| crystal | system | theory | remark | isotropic ²⁷Al HFCC [MHz] | ²⁷Al anisotropic hyperfine constant b (A∥ = a + 2b) [MHz] |
|---|---|---|---|---|---|
| 2H-AlN | Ca_Al–H_i pair, charge -1, spin 1/2, about Cs symmetry, nucleus: Al with 4 N at 1.88 to 1.90 Å, 4.02 Å from the atom with the most spin | PBEsol on HSE06 geometries | this charge is never the stable one; the isotropic part lacks core polarization | 27.2 | 2.23 |
| sapphire (Al2O3) | Ge_Al–Zn_Al pair, charge -1, spin 1/2, about C3 symmetry, nucleus: Al with 6 O at 1.83 to 2.00 Å, 3.46 Å from the atom with the most spin, mean of 3 alike | DD-PBE0 on HSE06 geometries | this charge is never the stable one; the isotropic part lacks core polarization | 6.41 | 0.59 |